Simulation summary

Formula; Space group; System; Functional; Remark; Result
an isolated pair of neutral B and Ne atoms; -; lowest electronic state found, the interaction energy over the bare nuclei's repulsion; scalar-relativistic r2SCAN; not checked against measurements; "Coulomb screening factor for atoms 0.25 Å apart 0.276; Coulomb screening factor for atoms 0.3 Å apart 0.232; Coulomb screening factor for atoms 0.35 Å apart 0.199; Coulomb screening factor for atoms 0.4 Å apart 0.167; Coulomb screening factor for atoms 0.45 Å apart 0.138; Coulomb screening factor for atoms 0.5 Å apart 0.112"
zincblende boron monophosphide; F-43m; C atom occupying a B lattice site (CB), 1 × 10²⁰ cm⁻³ neutral defects, each with 1 unpaired spin; HSE06 (partly with r2SCAN force constants) + T-matrix and Boltzmann transport; "the same calculation in r2SCAN missed its lab check; leaves out scattering by the defect's spin or reorientation; from a small supercell, whose images affect the defect strongly"; "reduction in lattice thermal conductivity at 300 K 15 %; added lattice thermal resistivity Δ(1/κ_L) at 300 K 0.33 m K/kW"
gaseous ReOF4; -; name: tetrafluorooxorhenium; binary-encounter-Bethe (BEB) theory on Hartree-Fock orbitals with an ωB97M-V threshold; "not checked against measurements; Hartree-Fock's electronic state may differ from DFT's"; "maximum of the total ionization cross section σ_ion(E) for electron collisions 8.16 Å²; electron energy E_max at peak ionization cross section 123 eV"
Mg-doped polar orthorhombic ZrO2 (Pca2₁) with Mg on 3.12% of cation sites and charge-compensating vacancies on 1.56% of O sites; -; coherently strained (111) film, 0% biaxial, disorder represented by one Zr31MgO63 quasirandom cell, single ferroelectric domain, 1-axis long, 3-axis parallel to the fluorite-referenced polarization; DFT (PBEsol); not checked against measurements; "piezoelectric tensor element e33 -1.41 C/m2; piezoelectric tensor element e31 -1.41 C/m2; piezoelectric tensor element e32 -1.72 C/m2; piezoelectric tensor element e15 -0.25 C/m2; piezoelectric tensor element e24 0.75 C/m2"
hydroxylated m-ZrO2(-111) slab with 4.5 bridge-bonded OH per nm² of surface; -; "F atom (bonded to C; one of 6 alike) of intact adsorbed hexafluoroacetylacetone (enol), at a coverage of 0.75/nm²"; PBEsol ΔSCF on r2SCAN+rVV10 geometries; "not checked against measurements; at best metastable, as a reacted form is lower; a bond of the surface opens"; F 1s core-level shift vs. C-bonded F lying 1.34 Å from its non-hydrogen neighbour in gaseous Hhfac -1.71 eV
corundum (aluminum(III) oxide); -; Au atom occupying an Al lattice site (AuAl), charge -2, atom: Al with 6 O at 1.87 to 1.96 Å, 3.2 Å from the defect; DFT (r2SCAN); -; "ground-state Bader charge of Al 2.52 e; defect-induced change in the Bader charge on aluminum 0.01 e"
Al(N(CH3)2)Br adsorbed on Al-terminated γ-TiAl(110); -; -; optB88-vdW//rev-vdW-DF2; the same calculation in rev-vdW-DF2 missed its lab check; formation energy referenced to solid Al and gas-phase HBr, CH4, NH3 and H2 -1.72 eV
regular network Ga-O bond near the interface of a-InGaZnO4 with an a-Al2O3 overlayer; -; 2.3 Å into the amorphous InGaZnO4 from interface 1, total charge 0, reaction: among the atoms of Ga-O + HF, a step that breaks Ga-O and O-H and forms O-H; hybrid DFT (HSE06); "one path at one site in one model; not checked against measurements"; reaction energy, ΔE -0.23 eV
Rh_2 cluster on 1L-MoSe2; -; minimum-energy piled-up or vertical arrangement; r2SCAN+rVV10; -; "minimum Rh-Rh interatomic distance in the cluster 2.32 Å; distance to the nearest surface Se atom 2.39 Å; Σq_Bader over the cluster atoms 0.08 e; Hirshfeld-partitioned net spin moment on the supported cluster 3.3 μB; cluster–substrate binding energy excluding the relaxation of the detached cluster (positive = bound) 2.18 eV"
Σ73 (11 -3 4)[11-2] symmetric tilt grain boundary in bcc Ta; -; -; RPBE; "not checked against measurements; a lower structure may exist; may depend on the cell's size"; work of separation of the interface 3.83 J m-2
Ta in place of one Co atom 0.1 Å below the Co/Si-terminated CoSi(100) surface; -; -; rev-vdW-DF2; this method missed its lab check on pure metals; E_segr from a like site at 4.3 Å depth to this site (negative if exothermic) -0.98 eV
isolated Ru adatom on Cu(111) with 25% Bi in the top layer; -; -; DFT (PBEsol); "the same calculation in r2SCAN+rVV10 missed its lab check on metal adatoms; the adatom is metastable, as it's lower once it enters or rearranges the surface; functionals disagree on its spin; the added element's arrangement is assumed"; E_ad, free-atom reference (negative for exothermic adsorption) -4.624 eV